Task: estimate the DFT-r2SCAN result for cubic AlBaGe in P2_13, cubic.
Answer: avg. Bader vol. (Ba) 29.5 Å³, avg. Bader vol. (Al) 18.9 Å³ and avg. Bader vol. (Ge) 38.0 Å³

Q: What does DFT-r2SCAN give for monoclinic Al2Sr2Ge3 in C2/m, monoclinic?
A: The avg. Bader vol. (Sr) is 20.2 Å³, the avg. Bader vol. (Al) is 10.7 Å³ and the avg. Bader vol. (Ge) is 37.9 Å³.

Q: What does r²SCAN+rVV10 give for monoclinic AuLa4PTe2 in P2/m, monoclinic?
A: The avg. Bader vol. (La) is 23.8 Å³, the avg. Bader vol. (Au) is 37.3 Å³, the avg. Bader vol. (P) is 33.5 Å³ and the avg. Bader vol. (Te) is 41.9 Å³.

Q: What does DFT-r2SCAN give for monoclinic ScNaSiS4 in P2_1/m, monoclinic?
A: The avg. Bader vol. (Na) is 10.1 Å³, the avg. Bader vol. (Sc) is 10.7 Å³, the avg. Bader vol. (Si) is 5.2 Å³ and the avg. Bader vol. (S) is 31.0 Å³.

Task: estimate the DFT-r2SCAN result for K3Pt2O4 in Cmcm.
Answer: avg. Bader vol. (K) 19.7 Å³, avg. Bader vol. (Pt) 22.5 Å³ and avg. Bader vol. (O) 14.3 Å³

Q: What does DFT-r2SCAN give for tetragonal Zn4RhTi5 in P4/mmm, tetragonal?
A: The avg. Bader vol. (Ti) is 11.5 Å³, the avg. Bader vol. (Rh) is 21.0 Å³ and the avg. Bader vol. (Zn) is 18.2 Å³.

Task: estimate the DFT-r2SCAN result for trigonal Cs3ErAs2O8 in P-3m1, trigonal.
Answer: avg. Bader vol. (Cs) 33.3 Å³, avg. Bader vol. (Er) 12.8 Å³, avg. Bader vol. (As) 7.4 Å³ and avg. Bader vol. (O) 17.0 Å³

Task: estimate the r²SCAN+U+rVV10 result for K2TlCrBr6 in P21/c.
Answer: avg. Bader vol. (K) 22.0 Å³, avg. Bader vol. (Tl) 31.0 Å³, avg. Bader vol. (Cr) 10.3 Å³ and avg. Bader vol. (Br) 38.5 Å³

Task: estimate the DFT-r2SCAN result for L10 PdZn in P4/mmm.
Answer: avg. Bader vol. (Pd) 16.6 Å³ and avg. Bader vol. (Zn) 11.2 Å³

Task: estimate the r²SCAN+rVV10 result for trigonal NbNaRbCl6 in P-31c, trigonal.
Answer: avg. Bader vol. (Rb) 28.9 Å³, avg. Bader vol. (Na) 9.1 Å³, avg. Bader vol. (Nb) 12.1 Å³ and avg. Bader vol. (Cl) 34.6 Å³

Q: What does r²SCAN+rVV10 give for triclinic C16H28N6O18P4Zn2 in P-1, triclinic?
A: The avg. Bader vol. (N) is 11.6 Å³, the avg. Bader vol. (H) is 4.4 Å³, the avg. Bader vol. (Zn) is 10.0 Å³, the avg. Bader vol. (C) is 8.4 Å³, the avg. Bader vol. (P) is 3.5 Å³ and the avg. Bader vol. (O) is 16.3 Å³.

Task: estimate the DFT-r2SCAN result for orthorhombic IrRhBa2N2 in Pmmm, orthorhombic.
Answer: avg. Bader vol. (Ba) 24.2 Å³, avg. Bader vol. (Rh) 24.2 Å³, avg. Bader vol. (Ir) 26.2 Å³ and avg. Bader vol. (N) 12.6 Å³

Q: What does DFT-r2SCAN give for tetragonal CaSr2 in I4/mmm, tetragonal?
A: The avg. Bader vol. (Sr) is 43.6 Å³ and the avg. Bader vol. (Ca) is 68.8 Å³.

Q: What does DFT-r2SCAN give for rhombohedral Co3Fe4 in R-3m, rhombohedral?
A: The avg. Bader vol. (Fe) is 11.2 Å³ and the avg. Bader vol. (Co) is 11.6 Å³.

Q: What does DFT-r2SCAN give for rhombohedral Ag2PtIrBa6 in R3, rhombohedral?
A: The avg. Bader vol. (Ba) is 36.7 Å³, the avg. Bader vol. (Ir) is 44.1 Å³, the avg. Bader vol. (Pt) is 44.5 Å³ and the avg. Bader vol. (Ag) is 55.0 Å³.

Q: What does DFT-r2SCAN give for hexagonal AuCuCa in P-6m2, hexagonal?
A: The avg. Bader vol. (Ca) is 13.8 Å³, the avg. Bader vol. (Cu) is 19.6 Å³ and the avg. Bader vol. (Au) is 29.6 Å³.